Formula, Symmetry, Case, Functional, Remark, Result
Hg7TiMg8, "P4/mmm, #123", -, r2SCAN, -, density 8.44 g/cm³; energy above competing phases 46 meV/atom; cohesive energy 1.52 eV/atom; states at Fermi level 0.25 per eV per atom
Sn3Pt2Cs, "P-3m1, #164", -, r2SCAN, -, density 8.66 g/cm³; energy above competing phases 133 meV/atom; cohesive energy 4.05 eV/atom; states at Fermi level 0.34 per eV per atom
TaBi6O12, "R-3, #148", -, r2SCAN, -, density 9.27 g/cm³; energy above competing phases 48 meV/atom; cohesive energy 4.51 eV/atom; states at Fermi level 0.49 per eV per atom
Mg11InSe8S4, P1, (01-1) surface, r2SCAN, may be polar, surface energy 0.7 J/m2
PrTaO4 (praseodymium orthotantalate), "P2_1/c, #14", -, r2SCAN, -, bulk modulus 150 GPa
GaInRh2, "Fm-3m, #225", -, r²SCAN+rVV10, -, calculated band gap 0.0 eV
Al3MgAs3Te, "Pca2_1, #29", -, HSE06, -, calculated least direct gap 2.39 eV; calculated band gap with spin-orbit coupling 2.26 eV; density 3.78 g/cm³; energy above competing phases 47 meV/atom
Sr2Si3O8, "P2_1/c, #14", -, r2SCAN, -, volume 14 Å³/atom
W2V2O11, "C2/m, #12", -, r2SCAN, -, magnetic moment 0.0 μB/atom
PbZr3C2 MAX phase, -, -, r2SCAN, -, density 8.33 g/cm³; energy above competing phases -17 meV/atom; cohesive energy 6.75 eV/atom; states at Fermi level 0.28 per eV per atom
Mg4Ca9Sb9, "Pbam, #55", -, r2SCAN, -, density 3.94 g/cm³; energy above competing phases 21 meV/atom; cohesive energy 3.26 eV/atom; states at Fermi level 0.25 per eV per atom
Au8In7SnSe16, P-4, -, HSEsol, -, magnetic moment 0.0 μB/atom